Calculated properties

HSE06 hybrid DFT predicts that Ni_In in bixbyite indium(III) oxide (#206) (charge 0, spin 1/2, on the In site with 6 O at a mean 2.18 Å, about Ci symmetry, nucleus: In with 6 O at 2.11 to 2.25 Å, 3.79 Å from the atom with the most spin, mean of 2 alike) has a CQ(¹¹⁵In) of -139 MHz, a η_EFG of 0.54, a local spin population from Voronoi analysis of 0.001 electrons, an atomic s spin population ρs (PAW sphere) of 0.001 electrons and a d-orbital spin population in the atom's PAW sphere of -0.001 electrons.